Computed values

InPd$_{14}$Hf (space group P4/mmm)
functional: r2SCAN
average partial charge on hafnium by Bader partitioning: 1.88 e
average partial charge on palladium by Bader partitioning: -0.20 e
average partial charge on indium by Bader partitioning: 0.89 e

Pd$_5$YS (space group P4/mmm)
functional: r2SCAN
average partial charge on yttrium by Bader partitioning: 1.76 e
average partial charge on palladium by Bader partitioning: -0.26 e
average partial charge on sulfur by Bader partitioning: -0.44 e

InAgAu$_2$ (space group I$\bar{4}$m2)
functional: r2SCAN
average partial charge on gold by Bader partitioning: -0.45 e
average partial charge on silver by Bader partitioning: 0.10 e
average partial charge on indium by Bader partitioning: 0.80 e

Ba4InGe3 (space group Pmm2)
functional: r2SCAN
average partial charge on barium by Bader partitioning: 1.15 e
average partial charge on indium by Bader partitioning: -0.86 e
average partial charge on germanium by Bader partitioning: -1.25 e

PtCsS$_2$ (space group Cmcm)
functional: r2SCAN+rVV10
average partial charge on cesium by Bader partitioning: 0.84 e
average partial charge on platinum by Bader partitioning: 0.28 e
average partial charge on sulfur by Bader partitioning: -0.56 e

HgCeBa$_2$Se$_5$ (space group Cmc2$_1$)
functional: r2SCAN+rVV10
average partial charge on barium by Bader partitioning: 1.46 e
average partial charge on cerium by Bader partitioning: 1.84 e
average partial charge on mercury by Bader partitioning: 0.32 e
average partial charge on selenium by Bader partitioning: -1.01 e

Zn$_2$Pt$_3$Hf$_3$ (space group P6$_3$/mcm)
functional: r2SCAN
average partial charge on hafnium by Bader partitioning: 1.63 e
average partial charge on platinum by Bader partitioning: -1.87 e
average partial charge on zinc by Bader partitioning: 0.36 e

Cu$_2$Cs$_3$Br$_5$ (space group Pnma)
functional: r2SCAN+rVV10
average partial charge on cesium by Bader partitioning: 0.84 e
average partial charge on copper by Bader partitioning: 0.46 e
average partial charge on bromine by Bader partitioning: -0.69 e

In$_2$SrF$_8$ (space group C2/m)
functional: r2SCAN
average partial charge on strontium by Bader partitioning: 1.76 e
average partial charge on indium by Bader partitioning: 2.23 e
average partial charge on fluorine by Bader partitioning: -0.78 e

Pd$_{14}$TaZr (space group P4/mmm)
functional: r2SCAN
average partial charge on zirconium by Bader partitioning: 1.83 e
average partial charge on tantalum by Bader partitioning: 1.67 e
average partial charge on palladium by Bader partitioning: -0.25 e

Tl$_2$GeOS$_2$ (space group P$\bar{1}$)
functional: r2SCAN+rVV10
average partial charge on thallium by Bader partitioning: 0.64 e
average partial charge on germanium by Bader partitioning: 1.83 e
average partial charge on oxygen by Bader partitioning: -1.28 e
average partial charge on sulfur by Bader partitioning: -0.92 e

Zn$_8$TiMg$_3$ (space group P3m1)
functional: r2SCAN
average partial charge on magnesium by Bader partitioning: 1.56 e
average partial charge on titanium by Bader partitioning: 1.06 e
average partial charge on zinc by Bader partitioning: -0.72 e

Mg3CdPo4 (space group P-43m)
functional: r2SCAN+rVV10
average partial charge on magnesium by Bader partitioning: 1.56 e
average partial charge on cadmium by Bader partitioning: 0.52 e
average partial charge on polonium by Bader partitioning: -1.30 e

KSb$_2$Cl$_7$ (space group P$\bar{1}$)
functional: r2SCAN+rVV10
average partial charge on potassium by Bader partitioning: 0.89 e
average partial charge on antimony by Bader partitioning: 1.70 e
average partial charge on chlorine by Bader partitioning: -0.61 e

MnAl2I8 (space group C2/m)
functional: r2SCAN+U+rVV10
average partial charge on manganese by Bader partitioning: 1.22 e
average partial charge on aluminum by Bader partitioning: 2.19 e
average partial charge on iodine by Bader partitioning: -0.70 e

C$_{21}$H$_{14}$O$_5$ (space group P$\bar{1}$)
functional: r2SCAN+rVV10
average partial charge on carbon by Bader partitioning: 0.24 e
average partial charge on hydrogen by Bader partitioning: 0.06 e
average partial charge on oxygen by Bader partitioning: -1.19 e

Pd$_3$CaP (space group Aea2)
functional: r2SCAN
average partial charge on calcium by Bader partitioning: 1.46 e
average partial charge on palladium by Bader partitioning: -0.40 e
average partial charge on phosphorus by Bader partitioning: -0.27 e

SCl$_3$AsF$_6$ (space group P2$_1$2$_1$2$_1$)
functional: r2SCAN+rVV10
average partial charge on arsenic by Bader partitioning: 3.26 e
average partial charge on sulfur by Bader partitioning: 1.07 e
average partial charge on chlorine by Bader partitioning: -0.05 e
average partial charge on fluorine by Bader partitioning: -0.70 e

BiAu$_4$Ca$_5$ (space group P4/mmm)
functional: r2SCAN
average partial charge on calcium by Bader partitioning: 1.38 e
average partial charge on gold by Bader partitioning: -1.42 e
average partial charge on bismuth by Bader partitioning: -1.22 e

NaTl2PuCl6 (space group P21/c)
functional: r2SCAN+U
average partial charge on sodium by Bader partitioning: 0.89 e
average partial charge on thallium by Bader partitioning: 0.78 e
average partial charge on plutonium by Bader partitioning: 2.06 e
average partial charge on chlorine by Bader partitioning: -0.75 e

Pd3Au2Zn (space group Cmmm)
functional: r2SCAN
average partial charge on palladium by Bader partitioning: -0.08 e
average partial charge on gold by Bader partitioning: -0.16 e
average partial charge on zinc by Bader partitioning: 0.56 e

Ho2O3 (space group P-3m1)
functional: r2SCAN
average partial charge on holmium by Bader partitioning: 2.15 e
average partial charge on oxygen by Bader partitioning: -1.43 e

Sc8PTe3Se3 (space group R-3m)
functional: r2SCAN
average partial charge on scandium by Bader partitioning: 1.48 e
average partial charge on phosphorus by Bader partitioning: -2.20 e
average partial charge on tellurium by Bader partitioning: -1.48 e
average partial charge on selenium by Bader partitioning: -1.74 e

CrPbTl$_2$Cl$_6$ (space group P$\bar{1}$)
functional: r2SCAN+U+rVV10
average partial charge on thallium by Bader partitioning: 0.78 e
average partial charge on lead by Bader partitioning: 1.33 e
average partial charge on chromium by Bader partitioning: 1.40 e
average partial charge on chlorine by Bader partitioning: -0.71 e

SnPtNd (space group Pnma)
functional: r2SCAN
average partial charge on neodymium by Bader partitioning: 1.59 e
average partial charge on platinum by Bader partitioning: -1.62 e
average partial charge on tin by Bader partitioning: 0.03 e

Na$_3$SrCO$_7$P (space group P2$_1$)
functional: r2SCAN
average partial charge on sodium by Bader partitioning: 0.90 e
average partial charge on strontium by Bader partitioning: 1.65 e
average partial charge on carbon by Bader partitioning: 2.32 e
average partial charge on phosphorus by Bader partitioning: 3.85 e
average partial charge on oxygen by Bader partitioning: -1.50 e

Ga$_2$Co$_6$Y$_3$ (space group Im$\bar{3}$m)
functional: r2SCAN
average partial charge on yttrium by Bader partitioning: 1.45 e
average partial charge on cobalt by Bader partitioning: -0.50 e
average partial charge on gallium by Bader partitioning: -0.54 e

ZnNi$_3$La$_2$ (space group Fmmm)
functional: r2SCAN
average partial charge on lanthanum by Bader partitioning: 1.41 e
average partial charge on nickel by Bader partitioning: -0.80 e
average partial charge on zinc by Bader partitioning: -0.43 e

Pu$_2$ThRb$_3$Te$_6$ (space group C2/m)
functional: r2SCAN+rVV10
average partial charge on rubidium by Bader partitioning: 0.78 e
average partial charge on thorium by Bader partitioning: 2.06 e
average partial charge on plutonium by Bader partitioning: 1.52 e
average partial charge on tellurium by Bader partitioning: -1.24 e

OsO2F3 (space group Pc)
functional: r2SCAN+rVV10
average partial charge on osmium by Bader partitioning: 2.90 e
average partial charge on oxygen by Bader partitioning: -0.57 e
average partial charge on fluorine by Bader partitioning: -0.59 e

NaLa(SO$_4$)$_2$ (sodium lanthanum double sulfate) (space group P$\bar{1}$)
functional: r2SCAN
average partial charge on sodium by Bader partitioning: 0.92 e
average partial charge on lanthanum by Bader partitioning: 2.34 e
average partial charge on sulfur by Bader partitioning: 4.08 e
average partial charge on oxygen by Bader partitioning: -1.43 e

CuCsSbSe$_3$ (space group P2$_1$/m)
functional: r2SCAN+rVV10
average partial charge on cesium by Bader partitioning: 0.79 e
average partial charge on copper by Bader partitioning: 0.41 e
average partial charge on antimony by Bader partitioning: 1.12 e
average partial charge on selenium by Bader partitioning: -0.77 e